When GaS, 4 layers, AbbA CaaC BccB CbbC stacking order (atomic planes listed from the bottom, A/B/C for anions and a/b/c for cations) is calculated with optB86b-vdW (remark: not checked against measurements), the spacing between the facing atomic planes of layers 1 and 2 (from the bottom) is 3.137 Å, the spacing between the facing atomic planes of layers 2 and 3 (from the bottom) is 3.125 Å and the spacing between the facing atomic planes of layers 3 and 4 (from the bottom) is 3.161 Å.